DFT results

Within r2SCAN on r2SCAN+rVV10 geometries, a C atom (bonded to 2 H and C, and to Si of the surface) of intact adsorbed C2H4 on clean β-Si3N4(0001) slab (surface coverage 0.67 nm⁻²) (remark: the surface is metastable, as it has a lower form) is found to have a C Bader charge (ground state) of -0.62 e, an atoms-in-molecules (AIM) charge on C with the core vacancy present and its charge counted of -1.33 e and a Bader electron gain ΔN of the adsorbate in response to core ionization (overestimates the transferred charge) of 0.36.

Within r2SCAN on r2SCAN+rVV10 geometries, a C atom (in C12H27HfO3; bonded to O and 3 C; one of 3 alike) of reacted Hf(OtBu)4 (split into C12H27HfO3 (on O) and C4H9O (on Mo)) on Mo(110) with one threefold-site O atom per two top-layer Mo atoms (2×1 periodicity) (surface coverage 0.55 nm⁻²) (remark: other products may be lower) is found to have a C Bader charge (ground state) of 0.58 e, an atoms-in-molecules (AIM) charge on C with the core vacancy present and its charge counted of -0.50 e, a Bader electron gain ΔN of the adsorbate in response to core ionization (overestimates the transferred charge) of 0.31 and a range (max − min) of C 1s shifts over like atoms in the initial-state approximation of 0.29 eV.

Within r2SCAN on r2SCAN+rVV10 geometries, a C atom (bonded to N and 3 C) of intact adsorbed Ta(NtBu)(NEt2)3 on bare Si(100), with buckled dimers (p(2×2)) (coverage 0.42 per nm²) (remark: at best metastable, as a reacted form is lower) is found to have a C Bader charge (ground state) of 0.44 e, an atoms-in-molecules (AIM) charge on C with the core vacancy present and its charge counted of -0.67 e and a Bader electron gain ΔN of the adsorbate in response to core ionization (overestimates the transferred charge) of 0.24.

A C atom (bonded to 3 H and N; one of 4 alike) of intact adsorbed Zr(NEtMe)4 on amorphous Al2O3 with 7.2 OH per nm² (coverage 0.45 per nm²) was studied in r2SCAN on r2SCAN+rVV10 geometries (remark: one small patch, and a learned potential made the glass; the surface is metastable, as it has a lower form; at best metastable, as a reacted form is lower; a bond of the surface opens), where its C Bader charge (ground state) equals 0.20 e, its atoms-in-molecules (AIM) charge on C with the core vacancy present and its charge counted equals -0.85 e, its Bader electron gain ΔN of the adsorbate in response to core ionization (overestimates the transferred charge) equals 0.10 and its range (max − min) of C 1s shifts over like atoms in the initial-state approximation equals 0.50 eV.

Within r2SCAN on r2SCAN+rVV10 geometries, a C atom (in C10H8Mg; bonded to H, 2 C and Mg; one of 5 alike) of reacted MgCp2 (split into C10H8Mg (on Ta) and 2 × H (on Ta)) on pristine tantalum (110) substrate (surface coverage 0.81 nm⁻²) (remark: other products may be lower) is found to have a C Bader charge (ground state) of -0.34 e, an atoms-in-molecules (AIM) charge on C with the core vacancy present and its charge counted of -1.32 e, a Bader electron gain ΔN of the adsorbate in response to core ionization (overestimates the transferred charge) of 0.73 and a range (max − min) of C 1s shifts over like atoms in the initial-state approximation of 0.61 eV.

A C atom (bonded to 3 H and N, and to Ti of the surface; one of 2 alike) of intact adsorbed Ta(NMe2)5 on bare C54-TiSi2(001) (coverage 0.64 per nm²) was studied in r2SCAN on r2SCAN+rVV10 geometries (remark: the thin slab distorts; the surface is metastable, as it has a lower form; at best metastable, as a reacted form is lower), where its C Bader charge (ground state) equals 0.38 e, its atoms-in-molecules (AIM) charge on C with the core vacancy present and its charge counted equals -0.80 e and its Bader electron gain ΔN of the adsorbate in response to core ionization (overestimates the transferred charge) equals 0.41.

A C atom (bonded to 3 H and N; C-N 1.49 Å; one of 2 alike) of intact adsorbed Hf(NMe2)4 on Cl-terminated Si0.5Ge0.5(100)-(2×1) (one Cl per dimer atom) (surface coverage 0.82 nm⁻²) was studied in r2SCAN on r2SCAN+rVV10 geometries (remark: one random arrangement of the alloy; at best metastable, as a reacted form is lower), where its C Bader charge (ground state) equals 0.29 e, its atoms-in-molecules (AIM) charge on C with the core vacancy present and its charge counted equals -0.82 e, its Bader electron gain ΔN of the adsorbate in response to core ionization (overestimates the transferred charge) equals 0.17 and its range (max − min) of C 1s shifts over like atoms in the initial-state approximation equals 0.18 eV.

A C atom (in C2H6Ga; bonded to 3 H and Ga) of reacted GaMe3 (split into C2H6Ga (on Al and F) and CH3 (on Al)) on AlN(0001) with 3/4 ML of F (1 ML = one per top-layer Al atom) (surface coverage 1.00 nm⁻²) was studied in r2SCAN on r2SCAN+rVV10 geometries (remark: the slab has an unscreened polarization field; other products may be lower), where its C Bader charge (ground state) equals -0.42 e, its atoms-in-molecules (AIM) charge on C with the core vacancy present and its charge counted equals -1.23 e and its Bader electron gain ΔN of the adsorbate in response to core ionization (overestimates the transferred charge) equals 0.13.

Within r2SCAN on r2SCAN+rVV10 geometries, a C atom (bonded to O and Ni, and to Ni of the surface; one of 2 alike) of intact adsorbed Ni(CO)4 on bare NiSi(010), in the setting Pnma, whose b is the shortest axis (coverage 0.89 per nm²) (remark: the thin slab distorts; the surface is metastable, as it has a lower form; partly dissociated, with a bond stretched by over 18%; at best metastable, as a reacted form is lower) is found to have a C Bader charge (ground state) of 0.85 e, an atoms-in-molecules (AIM) charge on C with the core vacancy present and its charge counted of 0.18 e and a Bader electron gain ΔN of the adsorbate in response to core ionization (overestimates the transferred charge) of 1.05.

A C atom (in C4H10Al; bonded to 3 H and C; one of 2 alike) of the adsorbed product of the step O-H* + AlEt3 → O-AlEt2* + C2H6 on hydroxylated hexagonal La2O3(0001) (10.0 OH/nm²) (surface coverage 0.83 nm⁻²) was studied in r2SCAN on r2SCAN+rVV10 geometries (remark: one of several forms of this termination; the surface is metastable, as it has a lower form; the product may have lower forms), where its C Bader charge (ground state) equals 0.02 e and its range (max − min) of C 1s shifts over like atoms in the initial-state approximation equals 0.19 eV.

Within r2SCAN on r2SCAN+rVV10 geometries, a C atom (bonded to 2 H and 2 C) of intact adsorbed EtCOOH on pristine cobalt (0001) substrate (surface coverage 1.19 nm⁻²) is found to have a C Bader charge (ground state) of 0.06 e.

A C atom (in C12H29N3Ta; bonded to 3 H and C; one of 7 alike) of the adsorbed product of the step O-H* + Ta(NtBu)(NEt2)3 → O-Ta(NtBu)(NEt2)2* + HNEt2 on hydroxylated m-HfO2(001) slab with 7.6 bridge-bonded OH per nm² of surface (surface coverage 0.95 nm⁻²) was studied in r2SCAN on r2SCAN+rVV10 geometries (remark: the product may have lower forms), where its C Bader charge (ground state) equals 0.02 e, its atoms-in-molecules (AIM) charge on C with the core vacancy present and its charge counted equals -1.11 e, its Bader electron gain ΔN of the adsorbate in response to core ionization (overestimates the transferred charge) equals 0.15 and its range (max − min) of C 1s shifts over like atoms in the initial-state approximation equals 0.52 eV.

Within r2SCAN on r2SCAN+rVV10 geometries, a C atom (in C10H10O3Sc; bonded to H, O and 2 C; one of 2 alike) of the adsorbed product of the step O-Sc(C5H5)2* + O3 → O-Sc(C5H5)(C5H5O3)* (earlier: ScCp3 binds at O-H and loses Cp as CpH) on (101)-oriented α-cristobalite SiO2 with a single-silanol surface concentration of 4.9 × 10¹⁴ cm⁻² (surface coverage 0.61 nm⁻²) (remark: the product may have lower forms) is found to have a C Bader charge (ground state) of 0.39 e, an atoms-in-molecules (AIM) charge on C with the core vacancy present and its charge counted of -0.59 e and a Bader electron gain ΔN of the adsorbate in response to core ionization (overestimates the transferred charge) of 0.09.

A C atom (in C12H35HfN4; bonded to 2 H, N and C; one of 4 alike) of reacted Hf(NEtMe)4 (turned into C12H35HfN4 (with H3 from the slab, on O)) on (111) face of TiN with a full O adlayer, one-third H-capped, occupying the positions of the missing next N layer (surface coverage 0.62 nm⁻²) was studied in r2SCAN on r2SCAN+rVV10 geometries (remark: an idealized termination; other products may be lower; the hole is probably overscreened in this small cell), where its atoms-in-molecules (AIM) charge on C with the core vacancy present and its charge counted equals -0.79 e and its Bader electron gain ΔN of the adsorbate in response to core ionization (overestimates the transferred charge) equals 0.54.

A C atom (in C5H7O2, which has no bond to the surface; bonded to 3 H and C; one of 2 alike) of reacted acetylacetone (enol) (split into C5H7O2 (with no bond to the surface) and H (on N)) on (10-10)-oriented GaN whose outermost Ga atoms each carry one NH2 and whose outermost N atoms each carry one H (surface coverage 1.01 nm⁻²) was studied in r2SCAN on r2SCAN+rVV10 geometries (remark: other products may be lower), where its C Bader charge (ground state) equals -0.07 e, its atoms-in-molecules (AIM) charge on C with the core vacancy present and its charge counted equals -1.12 e and its Bader electron gain ΔN of the adsorbate in response to core ionization (overestimates the transferred charge) equals 0.09.

A C atom (in C2H5Al; bonded to 2 H, C and Al) of the adsorbed product of the step O-H* + O-AlEt2* → (O)2AlEt* + C2H6 (earlier: AlEt3 monomer binds at O-H and loses Et as C2H6) on amorphous InGaZnO4 with 6.9 OH per nm² (coverage 0.86 per nm²) was studied in r2SCAN on r2SCAN+rVV10 geometries (remark: one small patch, and a learned potential made the glass; the surface is metastable, as it has a lower form; the product may have lower forms), where its C Bader charge (ground state) equals -0.53 e, its atoms-in-molecules (AIM) charge on C with the core vacancy present and its charge counted equals -1.28 e and its Bader electron gain ΔN of the adsorbate in response to core ionization (overestimates the transferred charge) equals 0.15.

A C atom (bonded to 3 H and C; C-C 1.52 Å; one of 2 alike) of intact adsorbed Ti(OiPr)4 on pristine copper (111) substrate (surface coverage 0.67 nm⁻²) was studied in r2SCAN on r2SCAN+rVV10 geometries (remark: the hole is probably overscreened in this small cell; a charge-transfer final state, so the main line may lie higher), where its atoms-in-molecules (AIM) charge on C with the core vacancy present and its charge counted equals -1.18 e and its Bader electron gain ΔN of the adsorbate in response to core ionization (overestimates the transferred charge) equals 0.69.

A C atom (in C9H9O3Ru; bonded to O and Ru, and to Pt of the surface; C-O 1.17 Å, C-Ru 2.00 Å, C-surface Pt 2.04 Å) of the adsorbed product of the step Ru(dmbd)(CO)3 → C9H9O3Ru* + H* (Ru(dmbd)(CO)3 dissociates at a C-H bond of one of the diene's methyls; dmbd = 2,3-dimethylbutadiene) on Pt(111)-(2×2) with 0.25 ML of O in fcc sites (surface coverage 0.94 nm⁻²) was studied in r2SCAN on r2SCAN+rVV10 geometries (remark: the program warned about the relaxation's electronic state; the product may have lower forms), where its C Bader charge (ground state) equals 0.94 e, its atoms-in-molecules (AIM) charge on C with the core vacancy present and its charge counted equals 0.23 e and its Bader electron gain ΔN of the adsorbate in response to core ionization (overestimates the transferred charge) equals 0.99.

A C atom (bonded to 3 C and Pt) of intact adsorbed Pt(MeCp)Me3 on hydroxylated monoclinic ZrO2(-111), with 4.5 bridging OH per nm² (coverage 0.75 per nm²) was studied in r2SCAN on r2SCAN+rVV10 geometries, where its C Bader charge (ground state) equals -0.07 e, its atoms-in-molecules (AIM) charge on C with the core vacancy present and its charge counted equals -1.20 e and its Bader electron gain ΔN of the adsorbate in response to core ionization (overestimates the transferred charge) equals 0.09.

Within r2SCAN on r2SCAN+rVV10 geometries, a C atom (in CO; bonded to O, and to N and Si of the surface) of reacted CO (turned into CH2NO (with NH2 from the slab, on Si)) on amorphous Si2N2O with surface densities of 1.7 NH2, 3.4 OH and 3.4 NH per nm² (surface coverage 0.85 nm⁻²) (remark: one small patch, and a learned potential made the glass; the surface is metastable, as it has a lower form; other products may be lower) is found to have a C Bader charge (ground state) of 0.87 e.

A C atom (bonded to 3 H and C; one of 4 alike) of intact adsorbed Si(OEt)4 on clean, distorted cubic TaN(100) surface (surface coverage 0.65 nm⁻²) was studied in r2SCAN on r2SCAN+rVV10 geometries (remark: the thin slab distorts; the surface is metastable, as it has a lower form), where its C Bader charge (ground state) equals 0.02 e and its range (max − min) of C 1s shifts over like atoms in the initial-state approximation equals 0.26 eV.

A C atom (in C9H17N2Zr; bonded to H, 2 C and Zr; one of 5 alike) of the adsorbed product of the step O-H* + ZrCp(NMe2)3 → O-Zr(C5H5)(NMe2)2* + HNMe2 on hydroxylated (010) face of beta-Ga2O3 bearing 5.8 terminal and 5.8 bridging OH groups per square nanometer (surface coverage 0.73 nm⁻²) was studied in r2SCAN on r2SCAN+rVV10 geometries (remark: the product may have lower forms), where its C Bader charge (ground state) equals -0.24 e, its atoms-in-molecules (AIM) charge on C with the core vacancy present and its charge counted equals -1.29 e, its Bader electron gain ΔN of the adsorbate in response to core ionization (overestimates the transferred charge) equals 0.15 and its range (max − min) of C 1s shifts over like atoms in the initial-state approximation equals 0.09 eV.

A C atom (bonded to 3 H and Al, and to Ge of the surface) of intact adsorbed AlMe3 on bare Ge(100) p(2×2) surface with tilted dimers (surface coverage 0.78 nm⁻²) was studied in r2SCAN on r2SCAN+rVV10 geometries (remark: at best metastable, as a reacted form is lower), where its C Bader charge (ground state) equals -0.67 e, its atoms-in-molecules (AIM) charge on C with the core vacancy present and its charge counted equals -1.35 e and its Bader electron gain ΔN of the adsorbate in response to core ionization (overestimates the transferred charge) equals 0.43.

A C atom (in CH3; bonded to 3 H, and to Si of the surface) of reacted SiMe3(NMe2) (split into C4H12NSi (on C and Si) and CH3 (on Si)) on 4H-SiC (11-20), clean (surface coverage 0.93 nm⁻²) was studied in r2SCAN on r2SCAN+rVV10 geometries (remark: other products may be lower), where its C Bader charge (ground state) equals -0.66 e, its atoms-in-molecules (AIM) charge on C with the core vacancy present and its charge counted equals -1.43 e and its Bader electron gain ΔN of the adsorbate in response to core ionization (overestimates the transferred charge) equals 0.24.

Within r2SCAN on r2SCAN+rVV10 geometries, a C atom (bonded to 2 H and 2 C; one of 2 alike) of intact adsorbed BuPO3H2 on anatase TiO2(001) hydroxylated to 4.7 terminal OH groups/nm² (surface coverage 0.78 nm⁻²) (remark: the real surface's full reconstruction is left out) is found to have a C Bader charge (ground state) of 0.08 e, an atoms-in-molecules (AIM) charge on C with the core vacancy present and its charge counted of -1.07 e, a Bader electron gain ΔN of the adsorbate in response to core ionization (overestimates the transferred charge) of 0.08 and a range (max − min) of C 1s shifts over like atoms in the initial-state approximation of 0.21 eV.

A C atom (bonded to 2 O and C) of intact adsorbed acetic acid on pristine In0.5Ga0.5As(110) (surface coverage 0.69 nm⁻²) was studied in r2SCAN on r2SCAN+rVV10 geometries (remark: the alloy is an ordered stand-in; less sure, as electrons probably drifted into a level that the hole pulls down), where its atoms-in-molecules (AIM) charge on C with the core vacancy present and its charge counted equals 0.39 e and its Bader electron gain ΔN of the adsorbate in response to core ionization (overestimates the transferred charge) equals 0.67.

Within r²SCAN, an interstitial C atom (C_i) in Ta4N3 in I4/mmm, no. 139 (most favorable position, C 6-fold coordinated by Ta) is found to have a net Bader charge of carbon of -1.86 e and a Bader atomic volume of carbon of 11.0 Å3.

Within r2SCAN on r2SCAN+rVV10 geometries, a C atom (in C7H12NOZr; bonded to H, 2 C and Zr; one of 5 alike) of the adsorbed product of the step O-Zr(C5H5)(NMe2)2* + H2O → O-Zr(C5H5)(NMe2)(OH)* + HNMe2 (earlier: ZrCp(NMe2)3 binds at O-H and loses NMe2 as HNMe2) on amorphous Ta2O5 with 4.7 OH per nm² (coverage 0.79 per nm²) (remark: one small patch, and a learned potential made the glass; the surface is metastable, as it has a lower form; the product may have lower forms) is found to have a C Bader charge (ground state) of -0.14 e, an atoms-in-molecules (AIM) charge on C with the core vacancy present and its charge counted of -1.29 e, a Bader electron gain ΔN of the adsorbate in response to core ionization (overestimates the transferred charge) of 0.11 and a range (max − min) of C 1s shifts over like atoms in the initial-state approximation of 0.16 eV.

A C atom (bonded to 2 H, N and C; C-N 1.46 Å, C-C 1.53 Å; one of 3 alike) of intact adsorbed Hf(NEtMe)4 on Ru(0001)-(2×2) with 0.25 ML of O in hcp sites (surface coverage 0.57 nm⁻²) was studied in r2SCAN on r2SCAN+rVV10 geometries (remark: the hole is probably overscreened in this small cell; a charge-transfer final state, so the main line may lie higher), where its atoms-in-molecules (AIM) charge on C with the core vacancy present and its charge counted equals -0.72 e and its Bader electron gain ΔN of the adsorbate in response to core ionization (overestimates the transferred charge) equals 0.46.

A C atom (in C5H8N2; bonded to 2 N, and to O of the surface) of reacted 1,3-dimethylimidazol-2-ylidene (turned into C5H8N2O (with O from the slab, with no bond to the surface)) on bare Cu2O(111) (coverage 0.81 per nm²) was studied in r2SCAN on r2SCAN+rVV10 geometries (remark: another termination may be more stable; the surface is metastable, as it has a lower form; includes a rearrangement of the slab; other products may be lower), where its C Bader charge (ground state) equals 1.89 e.

Within r2SCAN on r2SCAN+rVV10 geometries, a C atom (bonded to H, 2 C and Ru, and to W of the surface) of intact adsorbed (benzene)(1,3-cyclohexadiene)ruthenium on pristine tungsten (110) substrate (surface coverage 0.88 nm⁻²) (remark: partly dissociated, with a bond stretched by over 18%) is found to have a C Bader charge (ground state) of -0.32 e, an atoms-in-molecules (AIM) charge on C with the core vacancy present and its charge counted of -1.18 e and a Bader electron gain ΔN of the adsorbate in response to core ionization (overestimates the transferred charge) of 0.89.

A C atom (bonded to H and 2 O) of intact adsorbed HCOOH on bare GaAs(110) (coverage 0.74 per nm²) was studied in r2SCAN on r2SCAN+rVV10 geometries (remark: less sure, as electrons probably drifted into a level that the hole pulls down), where its atoms-in-molecules (AIM) charge on C with the core vacancy present and its charge counted equals 0.45 e and its Bader electron gain ΔN of the adsorbate in response to core ionization (overestimates the transferred charge) equals 0.72.